Simulation summary

Task: estimate the PBEsol result for orthorhombic RbNiO2 (Cmcm).
Answer: ρ 3.83 g/cc and formation energy ΔE_cp relative to the most competing phases 4 meV atom⁻¹

Q: What does r2SCAN give for tetragonal Ra4ThHg5 (P4/mmm)?
A: The magnetization M is 0.00 μB/atom.

Q: What does r2SCAN give for triclinic Sr2CaHgHf2ZrTiO12 (P1)?
A: The magnetization M is 0.00 μB/atom.

Q: What does ensemble Monte Carlo (on r²SCAN's valleys corrected by HSE06, with an input set by hand) give for tetragonal InAlP2 (I-42d) (bands: hse06, direction: fastest, kelvin: 300, field: 100, length: 50, height: 0.02) (remark: with an input chosen by hand)?
A: The peak drift velocity v_p of electrons is 1.00 10⁷ cm/s, the electric field to reach 90% of the maximum electron drift velocity is 65 kV/cm, the (v_peak − v_d(2E_peak))/v_peak for electrons is 13 %, the electron drift velocity at 100 kV/cm is 0.99 10⁷ cm/s, the average energy per electron in an electric field of 100 kV/cm is 0.158 eV and the electron ⟨v⟩ over the first 50 nm travelled at F = 100 kV/cm is 1.04 10⁷ cm/s.

Q: What does r2SCAN give for orthorhombic Y6MgNi2 (Immm)?
A: The G is 19 GPa and the modulus of elasticity in tension is 52 GPa.

Q: What does r²SCAN for the defects, against the other code's G0W0 band edges give for orthorhombic NaAgSb2 (Pna2_1)?
A: The p-type pinning energy E_pin(p) − E_VBM(G₀W₀) is 0.44 eV and the n-type pinning energy below the G0W0 conduction band minimum is -0.31 eV.

Task: estimate the HSE06+D3 result for rhombohedral SnGeSe2 (R3m).
Answer: calculated minimum vertical gap between the valence and conduction bands 1.17 eV and ρ 5.81 g/cc

Task: estimate the Boltzmann transport in two models of scattering (r²SCAN's bands fitted to HSE06's, with spin-orbit coupling) result for rhombohedral Sc2TeS (R3m).
Answer: two-signed thermopower at room temperature 0.0 uV/K

Q: What does r2SCAN give for rhombohedral CaMgN (R-3m)?
A: The mean atomic volume is 17.1 Å³/atom.

Q: What does HSE06 give for rhombohedral Y4NiRh3BiTe3 (R3m)?
A: The calculated minimum vertical gap between the valence and conduction bands is 0.82 eV.

Task: estimate the r2SCAN result for tetragonal KCuAl2Te4 (I-4).
Answer: clamped-ion permittivity ε_∞ computed with the r2SCAN functional 7.49

Q: What does r2SCAN give for the (001) surface of ZnTiMoO6 (P-421m)?
A: The ionization potential (IP) is 6.01 eV.

Q: What does PBEsol give for monoclinic Os8Al4Ge3Si6 (Cc)?
A: The heat of formation is -0.42 eV per atom.

Task: estimate the r2SCAN result for trigonal SnNb6Se8 (P-3).
Answer: bulk modulus K 88 GPa

Q: What does PBEsol give for orthorhombic LuPd2Ag2 (Cmmm)?
A: The G is 59 GPa and the modulus of elasticity in tension is 155 GPa.

Task: estimate the HSE06 result for Ag2Mg7Cd4I18Br6 (P312).
Answer: calculated minimum vertical gap between the valence and conduction bands 3.58 eV

Q: What does Boltzmann equation in r²SCAN+rVV10 give for Ag3AuIn2Ga2Te8 (P-4) (temperature: 300)?
A: The direction-averaged lattice contribution to the thermal conductivity at room temperature from Boltzmann transport theory at the r2SCAN level is 0.51 W/(m K), the smallest eigenvalue of the κ_L tensor at room temperature (r2SCAN-BTE) is 0.42 W/(m K), the κ_L,max/κ_L,min at room temperature (r2SCAN, BTE) is 1.31 and the mean relative phonon linewidth at room temperature (BTE, r2SCAN) is 6.30 %.

Task: estimate the HSE06 result for orthorhombic Cu2SiTe3 (Cmc2_1).
Answer: magnetization M 0.00 μB/atom

Task: estimate the r2SCAN result for monoclinic BaCa6Pd3O12 (C2).
Answer: bulk modulus K 115 GPa

Task: estimate the PBEsol, with HSE06's band energies result for rhombohedral Cs2NaPt3RhTe6 (R-3m) (carriers: holes) (remark: not converged).
Answer: μ_p along the axis of maximum hole mobility, from full matrix elements 110 cm²/(V s), ab-plane hole mobility μ_h for tetragonal, trigonal or hexagonal symmetry 110 cm²/(V s), μ_h along c (tetragonal, trigonal or hexagonal) 45 cm²/(V s), hole mobility weighted by the density-of-states effective mass to the power 3/2 200 cm²/(V s) and momentum relaxation time τ_m for holes 30 fs

Q: What does r2SCAN give for the (11-21) surface of Rb2KAg9Au6 (P6/mmm)?
A: The surface energy γ is 0.72 J/m².

Q: What does isotropic Eliashberg theory in r²SCAN give for tetragonal Ti2Nb7Ag3Cd4 (P4/mmm) (spin-orbit: if heavy)?
A: The isotropic Eliashberg T_c is 11.1 K.

Q: What does r²SCAN, quasi-harmonic to first order give for CaB2O4(I)?
A: The α_V/3 at room temperature (r2SCAN) is 10.0 ppm/K, the mean α_L (r²SCAN, 300–1000 K) is 11.4 ppm/K, the thermodynamic Gruneisen parameter γ_th at room temperature from the r2SCAN meta-GGA is 0.95 and the r2SCAN thermal pressure coefficient at room temperature is 2.09 MPa/K.

Q: What does Boltzmann equation in PET-OMat, on a structure that the potential relaxed and DFT didn't give for rhombohedral Sr3Ni2O6 (R-3c) (temperature: 300) (remark: without scattering by spins)?
A: The κ_L along b at room temperature (BTE, MLIP) is 3.59 W/(m K) and the κ_L along c at room temperature (MLIP-BTE) is 4.27 W/(m K).